Relaxed structures from a DFT study of interstitial H in amorphous In-Mg oxide (In:Mg = 5:1)

They can include metastable forms and reference structures, such as a clean host or a free molecule. Learned potentials proposed many of the starting structures, and made any amorphous part.

A periodic cell (HIn50Mg10O85, charge -1), relaxed in r2SCAN:
146
Lattice="12.3661 0 0 0 12.3661 0 0 0 12.3661" pbc="T T T"
In 11.61 4.119 0.099
In 6.728 11.263 0.167
O 4.299 3.037 0.421
O 11.738 6.194 0.422
In 4.979 5.204 0.522
O 9.682 3.487 0.737
O 11.224 12.122 0.669
O 2.037 1.181 0.913
Mg 9.5 1.239 1.083
In 10.954 8.048 1.111
O 8.609 11.617 1.088
In 2.309 3.288 1.192
O 3.743 8.706 1.302
In 1.706 9.441 1.267
O 6.74 4.248 1.375
O 1.549 7.044 1.707
In 5.956 2.189 1.761
Mg 6.897 7.957 1.788
O 6.542 9.901 1.849
O 0.321 3.765 1.893
O 8.971 8.456 1.903
O 4.631 0.382 1.995
O 3.334 4.985 2.063
O 5.471 6.591 2.074
O 12.122 9.665 2.113
In 4.607 10.43 2.238
O 7.954 1.845 2.291
In 3.446 7.107 2.639
O 2.583 10.851 2.608
In 0.255 5.71 2.742
In 11.603 11.637 2.68
In 8.306 10.442 2.818
In 2.691 0.588 2.946
O 10.469 1.717 2.945
In 9.345 3.576 2.947
O 11.317 7.239 3.086
O 8.645 5.474 3.201
O 2.364 2.632 3.313
O 0.601 0.52 3.538
In 6.564 5.471 3.467
In 0.011 2.54 3.599
O 5.449 3.437 3.62
O 2.024 8.382 3.843
O 9.893 11.412 3.768
In 9.318 7.387 3.913
O 7.136 7.597 3.881
O 11.254 4.362 4.05
Mg 12.286 8.872 4.024
O 6.988 11.956 4.045
In 8.686 0.863 4.148
In 3.426 4.248 4.092
O 4.807 10.001 4.369
O 1.535 5.343 4.496
H 8.118 9.705 4.5
O 4.091 6.365 4.623
Mg 2.644 10.177 4.575
O 8.4 2.943 4.867
O 10.467 8.898 4.906
O 3.145 12.257 4.929
O 0.671 10.564 5.06
In 6.521 9.115 5.209
In 5.231 11.959 5.277
Mg 1.17 0.238 5.449
In 2.291 7.237 5.533
In 6.2 3.074 5.579
O 6.704 5.166 5.62
O 0.636 2.422 5.667
In 12.289 4.871 5.839
Mg 9.814 10.559 5.764
O 9.408 0.173 6.078
O 4.15 3.95 6.126
O 9.245 6.725 6.058
O 0.203 7.12 6.187
O 6.169 1.172 6.337
In 8.809 4.624 6.283
O 2.68 9.221 6.406
In 4.944 6.02 6.567
Mg 10.793 7.954 6.581
O 5.824 8.007 6.877
O 8.117 9.643 6.882
O 10.706 4.035 7.003
In 0.877 10.181 7.134
O 0.404 0.019 7.277
In 8.275 1.256 7.326
In 11.765 2.187 7.289
O 5.282 11.091 7.277
O 7.599 3.2 7.399
O 11.067 9.94 7.402
In 2.697 3.25 7.466
O 3.056 6.754 7.506
In 7.824 7.518 7.513
O 1.097 4.729 7.598
O 3.415 1.341 7.679
In 4.126 9.484 7.897
Mg 5.252 0.665 8.056
In 0.878 6.876 8.199
O 8.278 5.601 8.31
O 10.283 1.326 8.483
O 11.061 7.086 8.541
Mg 11.286 11.891 8.546
O 5.482 5.749 8.554
O 2.564 10.833 8.639
O 7.353 0.096 8.83
O 0.916 2.349 8.752
In 8.073 10.491 8.834
In 1.963 0.473 8.919
O 0.657 8.904 8.915
In 6.795 4.227 9.091
O 5.816 2.219 9.334
O 8.644 8.393 9.254
O 3.237 4.076 9.429
In 9.933 5.664 9.529
In 10.927 8.999 9.46
In 3.749 6.308 9.6
O 10.03 10.922 9.651
O 3.871 8.587 9.845
In 1.075 4.097 9.862
O 1.552 6.205 9.986
O 0.319 11.916 10.028
O 11.273 4.275 10.215
In 10.373 2.271 10.34
O 8.441 3.284 10.317
In 1.933 9.825 10.373
In 7.356 1.377 10.537
O 3.212 1.088 10.597
In 4.37 2.851 10.688
O 7.76 10.349 10.983
O 6.024 4.438 11.089
O 8.935 6.142 11.305
In 8.238 8.167 11.316
O 9.198 0.877 11.424
O 11.982 2.174 11.615
O 10.289 8.964 11.623
O 3.771 6.506 11.722
In 9.794 11.138 11.738
Mg 4.652 8.492 11.842
O 1.07 8.573 11.808
O 1.438 4.342 11.916
In 0.575 0.349 11.955
In 8.027 4.456 12.13
In 1.52 6.527 12.07
O 2.017 11.083 12.108
O 6.136 0.933 12.153
O 6.482 7.814 12.203
O 4.786 10.657 12.204
In 3.72 0.091 12.325

A periodic cell (HIn50Mg10O85, charge -1), relaxed in HSE06:
146
Lattice="12.3661 0 0 0 12.3661 0 0 0 12.3661" pbc="T T T"
In 11.605 4.13 0.11
In 6.725 11.251 0.159
O 4.294 3.043 0.406
O 11.738 6.208 0.404
In 4.977 5.19 0.517
O 9.677 3.518 0.746
O 11.223 12.097 0.674
O 2.032 1.187 0.901
Mg 9.484 1.233 1.085
In 10.944 8.042 1.12
O 8.599 11.602 1.082
In 2.308 3.289 1.19
O 3.745 8.7 1.322
In 1.718 9.443 1.266
O 6.734 4.237 1.357
In 5.958 2.183 1.748
O 1.56 7.013 1.71
Mg 6.893 7.963 1.785
O 0.327 3.773 1.893
O 8.978 8.464 1.925
O 6.535 9.91 1.857
O 4.613 0.393 1.976
O 3.346 4.971 2.065
O 5.476 6.578 2.063
O 12.135 9.652 2.107
In 4.605 10.431 2.24
O 7.948 1.849 2.29
In 3.448 7.092 2.64
O 2.591 10.85 2.601
In 11.596 11.614 2.679
In 0.265 5.706 2.756
In 8.288 10.451 2.825
In 2.685 0.587 2.943
O 10.456 1.728 2.943
In 9.342 3.571 2.948
O 11.318 7.227 3.081
O 8.645 5.461 3.21
O 2.364 2.628 3.304
In 6.571 5.46 3.449
O 0.591 0.509 3.511
In 12.364 2.531 3.586
O 5.452 3.44 3.613
O 9.884 11.41 3.755
In 9.319 7.379 3.907
O 7.144 7.585 3.86
O 2.027 8.373 3.854
O 11.274 4.362 4.043
Mg 12.286 8.866 4.019
O 6.978 11.98 4.037
In 8.68 0.864 4.145
In 3.426 4.239 4.088
O 4.814 10.005 4.371
O 1.541 5.341 4.499
H 8.077 9.731 4.53
O 4.083 6.368 4.624
Mg 2.636 10.178 4.578
O 8.399 2.941 4.867
O 10.46 8.89 4.9
O 3.15 12.258 4.914
O 0.67 10.559 5.063
In 6.498 9.069 5.183
In 5.235 11.957 5.279
Mg 1.151 0.239 5.439
In 2.294 7.238 5.539
O 0.586 2.374 5.644
In 6.207 3.076 5.56
O 6.701 5.154 5.602
In 12.297 4.87 5.83
Mg 9.798 10.549 5.772
O 9.376 0.169 6.07
O 4.146 3.95 6.113
O 9.243 6.722 6.058
O 0.211 7.105 6.2
O 6.156 1.188 6.33
In 8.805 4.624 6.289
O 2.67 9.227 6.427
In 4.953 6.014 6.557
Mg 10.803 7.948 6.572
O 5.865 7.977 6.86
O 8.126 9.649 6.912
O 10.711 4.042 6.972
In 0.864 10.189 7.136
O 0.418 0.002 7.286
In 8.271 1.263 7.319
In 11.778 2.216 7.302
O 5.253 11.118 7.281
O 7.607 3.202 7.4
O 11.071 9.92 7.398
In 2.728 3.283 7.495
O 3.05 6.739 7.497
In 7.855 7.536 7.511
O 1.102 4.713 7.587
O 3.404 1.37 7.697
In 4.1 9.535 7.912
Mg 5.24 0.693 8.045
In 0.88 6.877 8.203
O 8.28 5.611 8.319
O 10.3 1.348 8.481
O 5.452 5.703 8.54
O 11.068 7.082 8.557
Mg 11.307 11.924 8.575
O 2.548 10.845 8.668
O 7.387 0.103 8.827
O 0.913 2.361 8.765
In 8.109 10.505 8.838
In 1.966 0.489 8.928
O 0.654 8.909 8.925
In 6.803 4.227 9.092
O 5.829 2.219 9.341
O 8.658 8.396 9.261
In 10.926 8.998 9.448
O 3.229 4.07 9.455
In 9.929 5.676 9.542
In 3.751 6.31 9.591
O 10.059 10.919 9.66
O 3.876 8.593 9.83
In 1.067 4.104 9.867
O 1.558 6.2 9.98
O 0.324 11.979 10.043
O 11.263 4.278 10.215
In 10.37 2.273 10.346
O 8.436 3.269 10.328
In 1.942 9.816 10.379
In 7.363 1.367 10.536
O 3.254 1.071 10.592
In 4.38 2.843 10.684
O 7.769 10.362 10.973
O 6.033 4.44 11.084
O 8.915 6.141 11.3
In 8.244 8.172 11.307
O 9.204 0.872 11.422
O 11.945 2.181 11.647
O 10.285 8.963 11.631
O 3.783 6.498 11.709
In 9.789 11.135 11.743
O 1.132 8.561 11.816
O 1.426 4.343 11.917
Mg 4.651 8.482 11.855
In 0.556 0.363 11.971
In 8.024 4.451 12.124
In 1.523 6.518 12.072
O 1.999 11.084 12.103
O 6.166 0.923 12.155
O 6.497 7.857 12.203
O 4.78 10.659 12.225
In 3.699 0.078 12.326

A periodic cell (HIn50Mg10O85, charge -1), relaxed in r2SCAN:
146
Lattice="12.3661 0 0 0 12.3661 0 0 0 12.3661" pbc="T T T"
In 11.66 4.096 0.042
O 4.34 3.137 0.313
In 6.781 11.354 0.293
In 5.076 5.345 0.426
O 11.802 6.159 0.373
O 9.698 3.571 0.71
O 11.274 12.105 0.753
O 2.135 1.224 0.953
In 11.039 8.013 1.031
Mg 9.553 1.202 1.089
In 2.374 3.325 1.119
O 8.676 11.58 1.244
O 6.723 4.225 1.278
O 3.782 8.655 1.251
In 1.729 9.395 1.331
O 8.961 8.326 1.414
In 5.936 2.163 1.666
O 1.58 7.012 1.68
O 0.388 3.755 1.842
Mg 6.952 7.939 1.774
O 6.569 9.9 1.811
O 4.684 0.35 1.986
O 3.407 4.997 2.028
O 12.122 9.601 2.121
O 7.942 1.822 2.209
In 4.627 10.368 2.212
O 5.588 6.592 2.265
In 3.478 7.1 2.618
O 2.628 10.822 2.628
In 0.287 5.68 2.707
In 11.672 11.559 2.766
O 10.51 1.728 2.88
In 9.438 3.624 2.876
In 2.766 0.574 2.961
O 8.578 5.534 3.044
O 11.328 7.208 3.042
In 8.277 10.292 2.982
O 2.367 2.636 3.302
In 6.574 5.095 3.305
O 0.665 0.511 3.54
In 0.096 2.525 3.606
O 5.388 3.29 3.575
O 7.571 8.327 3.727
O 2.042 8.387 3.833
O 9.895 11.387 3.791
In 9.412 7.263 3.92
In 8.763 0.903 4.028
O 11.258 4.262 3.972
In 3.361 4.253 4.059
Mg 12.217 8.793 4.055
O 7.218 11.756 4.2
O 4.843 9.845 4.347
O 1.357 5.384 4.572
O 3.954 6.298 4.569
Mg 2.667 10.161 4.563
O 8.301 3.005 4.673
O 10.319 8.958 4.864
O 0.519 10.567 4.917
O 3.229 12.173 4.925
In 6.196 8.395 5.308
In 5.356 11.705 5.302
Mg 1.268 0.185 5.484
O 6.671 5.104 5.493
In 2.225 7.241 5.528
In 6.163 2.955 5.551
O 0.785 2.24 5.72
O 9.957 6.211 5.732
Mg 10.106 10.813 5.724
In 11.894 5.147 5.831
O 9.9 0.726 5.927
O 4.085 3.898 6.086
In 8.778 4.496 6.224
O 0.203 7.579 6.211
O 6.196 1.034 6.283
In 4.873 5.923 6.449
O 2.609 9.357 6.472
Mg 10.263 8.024 6.612
O 7.992 8.409 6.601
H 8.027 10.116 6.69
In 0.628 9.95 6.934
In 11.54 1.981 7.041
O 10.634 3.851 6.993
O 8.43 10.976 6.986
In 8.282 0.965 7.234
In 2.404 3.141 7.195
O 7.581 3.032 7.311
O 5.306 11.026 7.331
O 0.491 12.144 7.317
O 3.083 6.76 7.431
O 10.93 9.936 7.411
O 0.907 4.877 7.483
O 3.385 1.349 7.648
Mg 5.225 0.656 8.037
In 3.98 9.62 8.044
In 7.235 7.314 8.143
O 8.327 5.505 8.192
In 0.788 6.958 8.165
O 5.662 5.88 8.437
O 10.275 1.15 8.525
O 10.95 7.113 8.49
O 0.82 2.337 8.599
Mg 11.359 11.821 8.647
O 7.273 0.144 8.923
In 1.964 0.486 8.908
O 0.607 9.003 8.925
In 6.833 4.112 9.005
In 8.089 10.591 9.085
O 3.226 4.152 9.22
O 2.875 10.95 9.18
O 5.756 2.244 9.337
In 9.957 5.568 9.447
O 8.425 8.484 9.393
In 3.756 6.321 9.502
In 10.852 8.969 9.468
In 1.058 4.131 9.69
O 4.391 8.374 9.666
O 10.079 10.918 9.771
O 1.535 6.259 9.913
O 0.358 11.909 10.135
O 11.289 4.215 10.178
In 10.381 2.191 10.297
O 8.47 3.265 10.274
In 1.567 10.076 10.5
In 7.338 1.423 10.566
In 4.254 2.943 10.588
O 3.066 1.207 10.653
O 6.08 4.529 10.974
O 8.959 6.15 11.181
O 7.825 10.351 11.19
O 9.175 0.857 11.47
In 8.315 8.172 11.575
O 10.433 8.959 11.566
O 11.918 2.132 11.652
O 3.75 6.504 11.652
Mg 4.722 8.512 11.744
O 1.468 4.306 11.785
O 1.084 8.577 11.844
In 9.845 11.098 11.875
In 1.548 6.511 12.015
In 0.609 0.422 12.081
O 6.101 0.946 12.146
In 8.063 4.497 12.054
O 6.443 7.613 12.222
O 4.838 10.67 12.2
In 3.741 0.076 12.261
O 1.973 11.129 12.285

A periodic cell (HIn50Mg10O85, charge -1), relaxed in HSE06:
146
Lattice="12.3661 0 0 0 12.3661 0 0 0 12.3661" pbc="T T T"
In 11.644 4.119 0.046
O 4.306 3.098 0.178
In 6.787 11.218 0.228
In 5.056 5.209 0.386
O 11.838 6.175 0.387
O 11.245 12.117 0.646
O 9.7 3.582 0.732
O 2.116 1.204 0.932
In 11.073 8.028 1.026
Mg 9.491 1.138 1.097
In 2.361 3.296 1.098
O 8.684 11.484 1.181
O 6.715 4.104 1.26
O 3.819 8.628 1.296
In 1.769 9.37 1.349
O 9.017 8.287 1.501
In 5.963 2.073 1.66
O 1.644 6.956 1.692
O 0.38 3.752 1.838
Mg 7.001 7.939 1.793
O 6.573 9.901 1.873
O 4.648 0.333 1.989
O 3.457 4.917 1.992
O 12.154 9.626 2.113
O 5.644 6.541 2.194
O 7.927 1.699 2.258
In 4.635 10.342 2.256
In 3.534 7.029 2.587
O 2.647 10.797 2.638
In 11.6 11.594 2.627
In 0.322 5.668 2.714
O 10.508 1.728 2.85
In 2.713 0.548 2.948
In 9.482 3.649 2.89
O 8.581 5.554 2.99
O 11.385 7.209 3.028
In 8.253 10.356 3.034
In 6.596 5.04 3.249
O 2.343 2.608 3.273
O 0.608 0.46 3.507
In 0.092 2.504 3.6
O 5.394 3.255 3.552
O 2.052 8.376 3.849
O 9.929 11.394 3.81
In 9.441 7.282 3.856
O 7.622 8.431 3.905
In 3.368 4.196 4.047
O 11.278 4.254 3.982
Mg 12.294 8.816 4.02
In 8.812 0.947 4.093
O 4.841 9.922 4.395
O 7.278 11.74 4.382
O 3.952 6.247 4.515
O 8.325 3.079 4.646
O 1.384 5.334 4.556
Mg 2.672 10.148 4.605
O 10.402 8.893 4.867
O 3.161 12.211 4.912
O 0.568 10.513 5.039
In 5.265 11.821 5.316
O 6.675 5.085 5.44
In 6.087 8.445 5.38
Mg 1.18 0.152 5.457
In 6.207 2.988 5.514
In 2.273 7.205 5.514
O 0.753 2.214 5.707
O 9.914 6.263 5.708
Mg 10.288 10.688 5.677
In 11.917 5.15 5.82
O 9.98 0.969 5.912
O 4.074 3.894 6.061
H 7.901 11.135 6.098
O 6.229 1.113 6.245
O 0.25 7.379 6.2
In 8.734 4.597 6.27
In 4.918 5.922 6.398
Mg 10.703 7.921 6.547
O 2.732 9.272 6.519
O 8.588 11.132 6.793
O 10.608 3.969 7.023
In 11.537 2.115 7.063
In 0.819 9.985 7.073
In 2.397 3.174 7.215
In 8.405 1.046 7.289
O 7.621 3.076 7.339
O 5.045 11.338 7.316
O 0.547 12.103 7.349
O 3.06 6.671 7.43
O 11.048 9.841 7.354
O 0.904 4.802 7.5
O 6.58 9.122 7.585
O 3.402 1.454 7.767
Mg 5.266 0.799 7.998
In 4.223 9.631 8.05
In 0.85 6.901 8.182
O 8.178 5.649 8.261
O 5.529 5.695 8.415
O 10.314 1.208 8.54
O 11.03 7.071 8.467
O 0.801 2.295 8.604
Mg 11.346 11.85 8.635
In 6.795 7.391 8.695
In 7.92 10.433 8.809
O 7.309 0.127 8.854
In 1.993 0.399 8.859
O 0.595 8.928 8.96
In 6.846 4.102 9.05
O 2.811 10.766 9.121
O 3.144 4.084 9.258
O 5.765 2.256 9.407
In 9.882 5.662 9.422
O 8.549 8.355 9.389
In 10.793 8.955 9.39
In 3.731 6.21 9.502
O 4.763 8.188 9.578
O 9.97 10.88 9.591
In 0.974 4.084 9.704
O 1.565 6.214 9.931
O 0.335 11.857 10.123
O 11.215 4.271 10.174
In 10.353 2.243 10.316
O 8.426 3.209 10.316
In 4.106 2.768 10.503
In 1.503 10.046 10.523
In 7.335 1.327 10.555
O 3.01 1.029 10.661
O 6.225 4.744 10.992
O 7.806 10.346 11.044
O 9.048 6.164 11.259
O 9.185 0.855 11.458
O 11.957 2.176 11.582
O 3.783 6.494 11.644
In 8.417 8.2 11.584
O 10.472 9.018 11.557
In 9.798 11.13 11.71
O 1.446 4.294 11.786
Mg 4.778 8.438 11.781
O 1.15 8.54 11.88
In 0.605 0.438 12.022
In 1.569 6.48 12.026
In 8.087 4.516 12.066
O 6.129 0.842 12.155
O 6.55 7.747 12.221
O 4.82 10.599 12.21
O 1.932 11.107 12.296
In 3.719 12.354 12.307

A periodic cell (In50Mg10O85), relaxed in r2SCAN:
145
Lattice="12.3661 0 0 0 12.3661 0 0 0 12.3661" pbc="T T T"
In 11.637 4.156 0.096
In 6.788 11.311 0.165
O 4.343 3.139 0.381
O 11.831 6.211 0.405
In 5.043 5.311 0.461
O 11.271 12.218 0.64
O 9.695 3.529 0.743
O 2.147 1.249 0.943
In 11.123 8.107 0.999
Mg 9.495 1.235 1.112
O 8.683 11.616 1.108
In 2.365 3.341 1.212
O 6.757 4.224 1.284
O 3.856 8.716 1.285
In 1.793 9.445 1.337
O 9.044 8.418 1.507
In 5.938 2.173 1.682
O 1.637 7.082 1.686
O 6.597 9.914 1.746
Mg 6.993 7.964 1.781
O 0.34 3.78 1.902
O 4.694 0.361 2.011
O 3.414 5.04 2.071
O 12.16 9.709 2.081
O 5.611 6.625 2.201
O 7.898 1.769 2.323
In 4.704 10.405 2.311
In 3.527 7.159 2.648
O 2.682 10.859 2.635
In 11.606 11.68 2.649
In 0.337 5.738 2.697
In 8.39 10.26 2.784
In 2.713 0.603 2.948
O 10.469 1.712 2.935
In 9.423 3.616 2.968
O 8.603 5.57 3.032
O 11.399 7.277 3.019
O 2.358 2.672 3.341
In 6.585 5.167 3.284
O 0.628 0.531 3.502
O 5.399 3.364 3.573
In 0.044 2.551 3.673
O 9.884 11.356 3.715
O 2.067 8.423 3.836
O 7.623 8.455 3.849
In 9.457 7.341 3.853
Mg 12.273 8.918 3.993
In 8.675 0.805 4.098
In 3.355 4.298 4.115
O 11.229 4.307 4.057
O 7.171 11.527 4.282
O 4.836 9.999 4.422
O 1.398 5.422 4.556
O 4.003 6.367 4.602
Mg 2.678 10.205 4.586
O 8.368 3.035 4.792
O 10.421 8.958 4.854
O 3.131 12.289 4.935
O 0.639 10.567 4.97
In 5.185 11.979 5.255
Mg 1.132 0.206 5.478
In 6.187 3.073 5.538
O 6.683 5.221 5.453
In 2.266 7.285 5.54
In 6.709 9.481 5.478
O 0.632 2.199 5.723
O 9.903 6.37 5.719
Mg 9.882 10.675 5.736
In 11.89 5.307 5.8
O 9.581 0.334 5.966
O 4.155 3.969 6.105
O 6.255 1.15 6.201
O 0.222 7.416 6.243
In 8.694 4.746 6.255
In 4.961 6.081 6.433
O 2.698 9.294 6.469
Mg 10.611 8.046 6.584
O 5.801 8.066 6.826
O 8.27 9.956 6.792
In 0.77 10.005 6.994
O 10.536 4.226 7.225
O 5.398 11.068 7.207
In 8.471 1.336 7.283
O 7.58 3.207 7.329
In 11.868 2.633 7.36
In 2.692 3.211 7.417
O 11.032 9.946 7.364
O 0.719 12.099 7.38
O 0.881 4.684 7.49
O 3.029 6.709 7.49
O 3.583 1.345 7.683
In 4.206 9.504 7.925
Mg 5.434 0.665 7.994
O 8.149 5.731 8.236
In 0.837 6.862 8.212
O 10.473 1.422 8.434
O 5.509 5.684 8.43
O 11.021 7.148 8.494
Mg 11.456 11.989 8.542
In 6.785 7.432 8.604
O 1.079 2.314 8.729
O 7.467 0.192 8.756
In 8.149 10.552 8.799
In 2.176 0.366 8.872
O 0.682 8.949 8.921
In 6.837 4.159 9.058
O 3.021 10.758 9.155
O 5.85 2.217 9.349
In 9.926 5.59 9.307
O 8.43 8.463 9.312
O 3.27 4.081 9.375
In 10.921 9.044 9.4
In 3.779 6.246 9.54
O 4.912 8.24 9.558
O 10.115 11.015 9.597
In 1.123 4.041 9.915
O 1.597 6.191 9.956
O 0.438 11.905 10.095
O 11.314 4.311 10.18
In 10.417 2.308 10.33
O 8.483 3.305 10.268
In 7.41 1.379 10.524
In 1.595 10.078 10.488
O 3.146 1.136 10.665
In 4.375 2.838 10.672
O 6.065 4.542 11.018
O 7.871 10.443 10.999
O 9.011 6.163 11.152
O 9.248 0.939 11.429
O 12.105 2.267 11.522
In 8.405 8.225 11.493
O 10.443 9.042 11.513
O 3.808 6.598 11.656
In 9.859 11.2 11.712
Mg 4.842 8.533 11.777
O 1.513 4.389 11.934
O 1.067 8.611 11.862
In 0.658 0.474 12.008
In 1.585 6.568 12.042
O 6.154 0.967 12.125
In 8.092 4.547 12.067
O 4.863 10.651 12.101
O 6.58 7.684 12.207
In 3.759 0.032 12.309
O 1.988 11.143 12.276
